First-principles data

Ru₃FeCa₂Si₂P₂ (space group Ima2, no. 46) by mBEEF (remark: doubtful: it includes the strain energy of another functional's geometry) => formation energy -0.75 eV per atom
InFe₂Zr₂ (space group P4/mbm, no. 127) by MACE-MPA-0 (machine-learned potential) => formation energy -0.20 eV per atom
Au₃InSbBi (space group P2₁/m, no. 11) by r²SCAN (remark: doubtful: it includes the strain energy of another functional's geometry) => formation energy -0.05 eV per atom
Cu₂Ta₂C (space group R-3m, no. 166) by SevenNet-l3i5 (machine-learned potential) => formation energy -0.20 eV per atom
MnRhCoAl (space group F-43m) by HSE => formation energy -0.67 eV per atom
Zr₄Pt₄CN (space group C2/m, no. 12) by optPBE-vdW (remark: doubtful: it includes the strain energy of another functional's geometry) => formation energy 0.25 eV per atom
Ta₂ZrSiC₄ (space group R3m, no. 160) by SevenNet-l3i5 (machine-learned potential) => formation energy -0.31 eV per atom
Ru3PtPdNi7 (space group Pmmm) by r²SCAN (remark: doubtful: it includes the strain energy of another functional's geometry) => formation energy 0.21 eV per atom
ordered GeS₀.₅Te₁.₅ (space group P-3m1, no. 164) by LDA (remark: doubtful: it includes the strain energy of another functional's geometry) => formation energy -0.03 eV per atom
MoRu₂CrN₄ (space group P-3m1, no. 164) by SevenNet-0 (machine-learned potential) => formation energy 0.16 eV per atom
BiPd₁₂Mn₂Sb (space group I4/mmm, no. 139), ferromagnetic by r²SCAN => formation energy -0.35 eV per atom
Zn₂Cu₂AgAu₂ (space group C2/m, no. 12) by PET-OMAD-S (machine-learned potential) => formation energy -0.10 eV per atom
GaZnHf (space group P6₃/mmc, no. 194) by r2SCAN+D3(BJ) => formation energy -0.46 eV per atom
PdMoNb₆ (space group I4/mmm, no. 139) by SOGGA (remark: doubtful: it includes the strain energy of another functional's geometry) => formation energy -0.08 eV per atom
SnCdTlKS₄ (space group I222, no. 23) by PET-OMat-S (machine-learned potential) => formation energy -0.66 eV per atom
Cu₇Hg₃ (space group C2/m, no. 12) by GGA-PBEsol => formation energy 0.11 eV per atom
Co5Ni3Fe2 (space group Amm2) by HSE (remark: doubtful: it includes the strain energy of another functional's geometry) => formation energy -0.03 eV per atom
In₂Ta₃Hf₃ (space group I4mm, no. 107) by AM05 (remark: doubtful: it includes the strain energy of another functional's geometry) => formation energy -0.09 eV per atom
AlCdPd₂Sr (space group I-4m2, no. 119) by GGA-PBEsol => formation energy -0.53 eV per atom
Sc2SbS (space group R-3m) by GGA-PBEsol => formation energy -1.46 eV per atom
Ti₃C₂ (space group P-3m1, no. 164) by r2SCAN+SOC => formation energy -0.90 eV per atom
ordered Ba₀.₅Sr₀.₅O (space group P-3m1, no. 164) by HSE => formation energy -2.58 eV per atom
CuAu₃ (space group I4/mmm, no. 139) by RPA@r2SCAN => formation energy -0.04 eV per atom [lab value: CuAu3 (phase not stated): formation enthalpy = -16.1 kJ/mol (298 K)]
ScPd2Ga (space group Cmcm) by HSE (remark: doubtful: it includes the strain energy of another functional's geometry) => formation energy -1.01 eV per atom
Ru2As3Bi (space group Pm) by GGA-PBEsol => formation energy -0.22 eV per atom
AgLaN (space group P4/nmm, no. 129) by mBEEF => formation energy -0.76 eV per atom
BaPbSn2O6 (space group Pmm2) by TPSS (remark: doubtful: it includes the strain energy of another functional's geometry) => formation energy -1.87 eV per atom
Ge2Zn2STe3 (space group P4/mmm) by SCAN (remark: doubtful: it includes the strain energy of another functional's geometry) => formation energy -0.14 eV per atom
ordered VS₀.₅Se₁.₅ (space group Pmm2, no. 25) by vdW-DF-C09 (remark: doubtful: it includes the strain energy of another functional's geometry) => formation energy -0.84 eV per atom
Bi₃Ca₈PO₂ (space group Amm2, no. 38) by HSE => formation energy -1.65 eV per atom
Ta3Cu4 (space group I4/mmm) by SCAN (remark: doubtful: it includes the strain energy of another functional's geometry) => formation energy 0.07 eV per atom
In₂CaAs (space group P4/mmm, no. 123) by AM05 (remark: doubtful: it includes the strain energy of another functional's geometry) => formation energy -0.43 eV per atom